DFT results

Crystal, Symmetry, System, Method, Remark, Substitution energy [eV]
La3Al2O7, "I4/mmm, #139", "Pb_Al, 1 out of 8", SevenNet-0 (machine-learned potential), -, 6.08
L12 VCo3, -, "Hf_V, 1 out of 8", DFT (r2SCAN), doubtful, 0.12
β-V2O5, -, "Ag_V (4-fold site), 1 out of 8", rVV10, doubtful: the cell isn't fully relaxed, 10.07
Sc3Cu2Zn3, "P-62m, #189", "Hg_Zn, 1 out of 9", hybrid DFT (HSE06), -, -0.29
Rb2SnAs2, "Ibam, #72", "P_As, 1 out of 12", vdW-DF3-opt1, doubtful: it includes the strain energy of another functional's geometry, 0.12
Sn5Ge5Si2, "P3m1, #156", "As_Ge (site 1 of 5), 1 out of 15", MACE-MPA-0 (machine-learned potential), -, -0.07
K2Pb2O3, "I213, #199", "Bi_Pb, 1 out of 8", SCAN, doubtful: it includes the strain energy of another functional's geometry, 1.35
HfTaNi6, P-6m2, "Pd substituting for Ni (site 1 of 2), 1 in 18", hybrid DFT (HSE06), -, -0.30
Y8Ge5Te, "I-4, #82", "Si_Ge (site 1 of 2), 1 out of 10", DFT (r2SCAN), -, 0.40
Pt4SSe4Te3, P1, "P substituting for Se (site 4 of 4), 1 in 8", hybrid DFT (HSE06), doubtful: it includes the strain energy of another functional's geometry, 0.34
MgCd3Te4, "Pmm2, #25", "Hg_Cd (site 1 of 2), 1 out of 12", DFT (r2SCAN), -, 0.77
Zr5Sb3As, "P63/mcm, #193", "In_Sb, 1 out of 12", DFT (PBEsol), -, 0.45
Mg3ZnGe2O8, "R-3m, #166", "In_Ge, 1 out of 4", hybrid DFT (HSE06), doubtful: it includes the strain energy of another functional's geometry, 3.60
CdHg2S2Se, "Cmc21, #36", "As_Se, 1 out of 6", r2SCAN+D3(BJ), -, 1.88
sphalerite ZnTe, -, "W_Zn, 1 out of 16", SCAN+rVV10, doubtful: it includes the strain energy of another functional's geometry, 4.86
cubic Nb3Sn, -, "Ga_Sn, 1 out of 8", DFT (r2SCAN), -, 0.06
YSc3Cu4, P4/mmm, "Ti substituting for Sc (site 1 of 3), 1 in 12", DFT (r2SCAN), -, 0.64
MgPb2SnSe4, P-1, "Br substituting for Se (next to 1 Mg, 3 Pb and 2 Sn), 1 in 16", DFT-LDA, doubtful: it includes the strain energy of another functional's geometry, 0.00
In5P3S3, "Pm, #6", "Pb_In (next to 1 P and 3 S), 1 out of 15", PET-OMat-S (machine-learned potential), -, 1.28
Ti4VC2N3, "R3m, #160", "O_N (site 3 of 3), 1 out of 12", DFT-LDA, doubtful: it includes the strain energy of another functional's geometry, -1.77
Hf3Sn2S5Se5, P3m1, "Ga substituting for Sn (site 2 of 2), 1 in 6", r2SCAN+rVV10, -, 0.64
1T-HfTe2, "P-3m1, #164", "Ru_Hf, 1 out of 9", SOGGA, doubtful: it includes the strain energy of another functional's geometry, 2.32
NaAlPO4F, "C2/c, #15", "As_P, 1 out of 4", MS1, doubtful: it includes the strain energy of another functional's geometry, 4.04
SrRh2Sn2, "Cmme, #67", "Sb_Sn (5-fold site), 1 out of 12", PET-MAD-S 1.6 (machine-learned potential), -, -0.34